formula; symmetry; system; functional; remark; result
α-quartz SiO2; P3221; P on Si's site next to Sn on Si's site, in its lowest form at each charge; HSE06; not checked against measurements; "change in formation energy at a hydrostatic volume change of -1.5% (charge +1, Fermi level at the valence band top) 4 meV; change in formation energy at a hydrostatic volume change of +1.5% (charge +1, Fermi level at the valence band top) 4 meV; change in formation energy at -2% biaxial strain in the (001) plane (charge +1, Fermi level at the valence band top) -14 meV; change in formation energy at +2% biaxial strain in the (001) plane (charge +1, Fermi level at the valence band top) 40 meV; change in formation energy at -1% strain under uniaxial stress along [100] in the most favourable orientation (charge +1, Fermi level at the valence band top) -40 meV; change in formation energy at +1% strain under uniaxial stress along [100] in the most favourable orientation (charge +1, Fermi level at the valence band top) -13 meV"
interstitial Pt in amorphous Si2N2O; -; mean over cells' lowest sites; PBEsol on r²SCAN geometries; "not checked against measurements; a learned potential made the glass; the guest binds to a flaw of the glass in some cells; inside a band"; transition level above valence band (+2/+1) -0.19 eV
HCl-modified H-Si(110) (originally one H on each top Si, 0.8 HCl/nm² added); -; recoil ejection of SiH2 from the surface, kick along the outward normal to the group SiH2 as a whole, which has 2 Si-Si bonds to the surface and whose Si lies 1.36 Å below the highest atom, 1.25 nm² cell at 0 K; r²SCAN molecular dynamics; not checked against measurements; "outward kinetic energy left to the SiH2 once it has escaped (estimated after a recoil of 6.883 eV) 0.09 eV; outward kinetic energy left to the SiH2 once it has escaped (estimated after a recoil of 7.723 eV) 1.31 eV"
a-Ga-Zn-O (cation ratio Ga:Zn = 5:1); -; "O atom (bonded to 3 Ga and 1 Zn; 3.76 Å from the defect) at an O vacancy (charge +2; the missing O was bonded to 3 Ga; nearest metals Ga at 2.2 Å, Ga at 2.4 Å, Ga at 2.5 Å, Ga at 2.5 Å and Ga at 2.8 Å)"; r2SCAN; "such values missed their lab check; a learned potential made the glass; includes a lasting rearrangement of the glass"; "quadrupole coupling C_Q of ¹⁷O 3.58 MHz; field-gradient asymmetry η 0.73"
amorphous Ga-Zn oxide (Ga:Zn = 1:5); -; "Zn atom (bonded to 3 O and 1 H; to 4 O without the defect; 1.54 Å from the defect) at an O vacancy holding one H (charge -1; as H on metal; the missing O was bonded to 1 Ga and 2 Zn; nearest metals Ga at 1.5 Å, Zn at 1.5 Å, Zn at 1.9 Å, Zn at 3.1 Å and Zn at 3.2 Å)"; r2SCAN; "such values missed their lab check; a learned potential made the glass; it may ionize in a larger cell; metals trap two of the electrons, and in HSE06 such forms are almost never as stable as charge +1"; "quadrupole coupling C_Q of ⁶⁷Zn 17.1 MHz; field-gradient asymmetry η 0.52"
clean β-Ga2O3(010) slab; -; ordered monolayer of the thiol C10H5F17S (R-SH → RS* + H*, R = 1H,1H,2H,2H-perfluorodecyl, H* on a surface anion), 2.91 molecules per nm², 2 per cell; r²SCAN+rVV10 on rev-vdW-DF2 geometries; "not checked against measurements; the uncoated surface has a lower, rebuilt form"; reaction energy per molecule (from the uncoated surface and the gas, negative if favourable) -3.39 eV
perovskite-type BaTiO3 with 2 In on the Ti sublattice and 1 vacancy on the O sublattice per 8 formula units; -; lowest arrangement found, stress-free, space group P1, pseudocubic axes a ≤ b ≤ c, single domain at 0 K and fixed strain; LDA; "the same calculation in r2SCAN+rVV10 missed its lab check; the cell is polar, so this may be a frozen ferroelectric's response"; "lowest principal static permittivity 32.1; middle principal static permittivity 41.0; highest principal static permittivity 41.7"
amorphous In-Ga oxide (In:Ga = 2:1); -; O atom (bonded to 3 Ga at 1.86 to 2.07 Å), defect-free, quenched sample 5; LAK on r²SCAN geometries; "such values missed their lab check; a learned potential made the glass"; quadrupole coupling C_Q of ¹⁷O -4.04 MHz
a free-standing (001) film of 6 cation layers cut from polar orthorhombic (Pca21) ZrO2; -; polar axis c, 1×2 cell, with 2 × (OH⁻ added on the positive face and H⁺ added on the negative face), doped with 1 Ca for Zr and 1 O vacancy per 53 Å² cell, dopants in the outermost cation layer at the polarization's positive face; LDA on r²SCAN+rVV10 geometries; "not checked against measurements; the doped film is only metastable; sensitive to the arrangement of H"; change on doping in the vacuum-level step (polarization's positive face minus polarization's negative face) 0.79 eV
an extra Mo atom in amorphous Ta3N5; -; Fermi level at mid-gap; r²SCAN+rVV10 on r²SCAN geometries; "not checked against measurements; a learned potential made the glass"; most stable charge state 6 e
magnesia (MgO); -; Ga-for-Mg substitution adjacent to an Al-for-Mg substitution (Ga_Mg–Al_Mg), in its lowest form at each charge; HSE06; "the pair may not be bound; not checked against measurements"; "change in formation energy at a hydrostatic volume change of -1.5% (charge +2, Fermi level at the valence band top) -38 meV; change in formation energy at a hydrostatic volume change of +1.5% (charge +2, Fermi level at the valence band top) 38 meV; change in formation energy at -2% biaxial strain in the (001) plane in the most favourable orientation (charge +2, Fermi level at the valence band top) 12 meV; change in formation energy at +2% biaxial strain in the (001) plane in the most favourable orientation (charge +2, Fermi level at the valence band top) 97 meV; change in formation energy at -1% strain under uniaxial stress along [110] in the most favourable orientation (charge +2, Fermi level at the valence band top) 44 meV; change in formation energy at +1% strain under uniaxial stress along [110] in the most favourable orientation (charge +2, Fermi level at the valence band top) 99 meV"
aqueous conversion of [Y(C2H6O7P2)(H2O)7]⁺ (capped square antiprismatic, singlet, ligand bound by 2 phosphoryl O, protonated at alcohol O and phosphoryl O ×2) to [Y(C2H6O7P2)(H2O)6]⁺ (square antiprismatic, singlet, ligand bound by 2 phosphoryl O, protonated at alcohol O and phosphoryl O ×2); -; "balanced by liquid water; ligand, in any protonation state: 1-hydroxyethane-1,1-diphosphonate"; r²SCAN-D4/SMD//B3LYP-D4 with no outer waters; not checked against measurements; standard Gibbs energy change at 25 °C -10.5 kJ/mol
H_i near the SiO2/4H-SiC(1-100) interface; -; 1.8 Å into the amorphous SiO2 from interface 2, bonded to 1 O at charge +1, bonded to 1 C at charge -1; HSE06; "one site in one model; the H stays a proton, with its electrons on the stack's own atoms; this method missed its lab check"; "transition level above valence band of 4H-SiC (+1/0) 0.93 eV; transition level below conduction band of 4H-SiC (+1/0) 2.20 eV; transition level above valence band of amorphous SiO2 (+1/0) 3.38 eV; transition level below conduction band of amorphous SiO2 (+1/0) 4.09 eV"
sapphire (aluminium oxide); -; La-for-Al substitution adjacent to a Ga-for-Al substitution (La_Al–Ga_Al), charge +2, spin 1, about C1 symmetry, nucleus: La with 10 O at 2.14 to 3.01 Å, part of the defect, 4.19 Å from the atom with the most spin; DD-PBE0 on HSE06 geometries; the isotropic part lacks core polarization; "isotropic ¹³⁹La hyperfine coupling a 64.2 MHz; axial ¹³⁹La hyperfine coupling b (A∥ = a + 2b) 19.0 MHz"
gaseous PtCpMe3; -; name: (cyclopentadienyl)trimethylplatinum; ωB97M-V//ωB97X-D3(BJ); -; change in the cation's energy on relaxing from the neutral's geometry -0.31 eV
O/H-Ge(111) (one H atop every surface Ge, 21.7 O per nm²); -; removal of one surface atom as Ge(g), 1.25 nm² cell; rev-vdW-DF2//r²SCAN+rVV10; "not checked against measurements; a rebuilt layer, which a real surface needn't reach; an upper bound"; removal energy (at the easiest site found, with any ligands taken from the surface) 4.81 eV